Calculated properties

Sr2InGe (P21/m, no. 11) | r2SCAN meta-GGA | elastic constant C46: 3.1 GPa
AgSiF6 (P-1, no. 2) | r2SCAN meta-GGA | elastic constant C11: 76.1 GPa | elastic constant C12: 6.2 GPa | elastic constant C13: 30.8 GPa | elastic constant C22: 50.1 GPa | elastic constant C23: 24.5 GPa | elastic constant C33: 78.2 GPa
TmMo6Se8 (R-3, no. 148) | r2SCAN meta-GGA | elastic constant C15: 3.9 GPa
Ca3Pd2 (R-3, no. 148) | r2SCAN meta-GGA | elastic constant C11: 66.8 GPa | elastic constant C12: 26.0 GPa | elastic constant C13: 28.1 GPa | elastic constant C33: 75.0 GPa | elastic constant C44: 18.0 GPa | elastic constant C14: -2.8 GPa
Pr2CuO4 (Cmce, no. 64) | r2SCAN meta-GGA | elastic constant C44: 67.9 GPa | elastic constant C55: 101 GPa | elastic constant C66: 48.8 GPa
ZnGa2Te3S (P1, no. 1) | r2SCAN+rVV10 | elastic constant C45: -0.5 GPa | elastic constant C46: -0.6 GPa | elastic constant C56: 1.1 GPa
C12H10Cl2HgN4O2 (P2/c, no. 13) | r2SCAN+rVV10 | elastic constant C44: 11.3 GPa | elastic constant C55: 13.4 GPa | elastic constant C66: 6.1 GPa | elastic constant C15: 12.2 GPa | elastic constant C25: -3.3 GPa | elastic constant C35: 5.3 GPa
Ca3Au7Sn2Ge2 (Imm2, no. 44) | r2SCAN meta-GGA | elastic constant C44: 31.2 GPa | elastic constant C55: 35.7 GPa | elastic constant C66: 26.3 GPa